## orthorhombic KGeF₅ (#19), gap: G0W0
the Bethe-Salpeter equation (on r2SCAN's bands) results
BSE binding energy of the lowest singlet exciton: 2.472 eV
first bright exciton energy above S_1: 461 meV
splitting between the lowest singlet and the first non-dark singlet: 3 meV
total oscillator strength of the lowest bright exciton: 0.32 per nm³
oscillator strength f of the lowest-energy bright exciton, maximized over light polarization: 1.0 per nm³
exciton singlet–triplet splitting: 273.8 meV

## vacancy-ordered double perovskite rubidium hexabromostannate(IV) (#225), gap: G0W0
the Bethe-Salpeter equation (on r2SCAN's bands) results
BSE binding energy of the lowest singlet exciton: 0.567 eV
energy spacing from the lowest singlet (S_1) to the first bright excitonic state: 476 meV
exciton singlet–triplet splitting: 140.0 meV

## tetragonal TaTl₂RbSe₄ (#121)
the Bethe-Salpeter equation (on r2SCAN's bands) results
BSE binding energy of the lowest singlet exciton: 0.314 eV
exciton singlet–triplet splitting: 225.7 meV

## cubic aluminium nitride (#216)
the Bethe-Salpeter equation (on r2SCAN's bands) results
BSE binding energy of the lowest singlet exciton: 0.219 eV
first bright exciton energy above S_1: 0.000 meV
splitting between the lowest singlet and the first non-dark singlet: 0.000 meV
measured: AlN (wurtzite, P63mc): exciton binding energy = 0.057 eV

## orthorhombic tin(II) tetraborate (#18), gap: G0W0
the Bethe-Salpeter equation (on r2SCAN's bands) results
BSE binding energy of the lowest singlet exciton: 0.670 eV
first bright exciton energy above S_1: 193 meV
splitting between the lowest singlet and the first non-dark singlet: 193 meV
total oscillator strength of the lowest bright exciton: 2.37 per nm³
oscillator strength f of the lowest-energy bright exciton, maximized over light polarization: 7.1 per nm³
exciton singlet–triplet splitting: 800.8 meV

## tetragonal Zr₃Cs₂O₇ (#113), gap: G0W0
the Bethe-Salpeter equation (on r2SCAN's bands) results
BSE binding energy of the lowest singlet exciton: 0.882 eV
first bright exciton energy above S_1: 0.000 meV
splitting between the lowest singlet and the first non-dark singlet: 0.000 meV
total oscillator strength of the lowest bright exciton: 0.61 per nm³
oscillator strength f of the lowest-energy bright exciton, maximized over light polarization: 0.9 per nm³

## ThNI (P4/nmm)
the Bethe-Salpeter equation (on r2SCAN's bands) results
BSE binding energy of the lowest singlet exciton: 0.185 eV
exciton singlet–triplet splitting: 7.8 meV

## K3Rh(OH)6 (R-3c)
the Bethe-Salpeter equation (on r2SCAN's bands) results
BSE binding energy of the lowest singlet exciton: 3.107 eV
first bright exciton energy above S_1: 2379 meV
splitting between the lowest singlet and the first non-dark singlet: 2379 meV
exciton singlet–triplet splitting: 520.1 meV

## monoclinic SnMgF₄ (#15)
the Bethe-Salpeter equation (on r2SCAN's bands) results
BSE binding energy of the lowest singlet exciton: 1.091 eV
first bright exciton energy above S_1: 0.000 meV
total oscillator strength of the lowest bright exciton: 5.31 per nm³
oscillator strength f of the lowest-energy bright exciton, maximized over light polarization: 15.9 per nm³
exciton singlet–triplet splitting: 750.0 meV

## orthorhombic silicon(IV) sulfide, gap: G0W0
the Bethe-Salpeter equation (on r2SCAN's bands) results
BSE binding energy of the lowest singlet exciton: 0.982 eV
first bright exciton energy above S_1: 844 meV
splitting between the lowest singlet and the first non-dark singlet: 831 meV
total oscillator strength of the lowest bright exciton: 0.22 per nm³
oscillator strength f of the lowest-energy bright exciton, maximized over light polarization: 0.7 per nm³
exciton singlet–triplet splitting: 222.0 meV

## zircon-type lutetium vanadate (#141), gap: HSE06
the Bethe-Salpeter equation (on r2SCAN's bands) results
BSE binding energy of the lowest singlet exciton: 1.241 eV
exciton singlet–triplet splitting: 353.6 meV

## monoclinic NbSnCl₇ (#8), gap: HSE06
the Bethe-Salpeter equation (on r2SCAN's bands) results
BSE binding energy of the lowest singlet exciton: 0.930 eV
first bright exciton energy above S_1: 0.000 meV
splitting between the lowest singlet and the first non-dark singlet: 0.000 meV
total oscillator strength of the lowest bright exciton: 1.71 per nm³
oscillator strength f of the lowest-energy bright exciton, maximized over light polarization: 5.1 per nm³
exciton singlet–triplet splitting: 104.0 meV

## HgZnCl4 (P-42c)
the Bethe-Salpeter equation (on r2SCAN's bands) results
BSE binding energy of the lowest singlet exciton: 0.613 eV
first bright exciton energy above S_1: 0.000 meV
total oscillator strength of the lowest bright exciton: 1.26 per nm³
oscillator strength f of the lowest-energy bright exciton, maximized over light polarization: 3.8 per nm³
exciton singlet–triplet splitting: 452.5 meV

## triclinic Zn₄Hg₃Ca₄F₁₈ (#2), gap: HSE06
the Bethe-Salpeter equation (on r2SCAN's bands) results
BSE binding energy of the lowest singlet exciton: 0.996 eV
first bright exciton energy above S_1: 0.000 meV
splitting between the lowest singlet and the first non-dark singlet: 0.000 meV
total oscillator strength of the lowest bright exciton: 2.57 per nm³
oscillator strength f of the lowest-energy bright exciton, maximized over light polarization: 7.7 per nm³
exciton singlet–triplet splitting: 567.9 meV

## hexagonal TiCsOF₃ (#189)
the Bethe-Salpeter equation (on r2SCAN's bands) results
BSE binding energy of the lowest singlet exciton: 1.775 eV
first bright exciton energy above S_1: 38 meV
splitting between the lowest singlet and the first non-dark singlet: 38 meV
total oscillator strength of the lowest bright exciton: 1.35 per nm³
oscillator strength f of the lowest-energy bright exciton, maximized over light polarization: 4.0 per nm³
exciton singlet–triplet splitting: 105.6 meV

## hexagonal scandium(III) bromide (#194)
the Bethe-Salpeter equation (on r2SCAN's bands) results
BSE binding energy of the lowest singlet exciton: 0.844 eV
exciton singlet–triplet splitting: 31.0 meV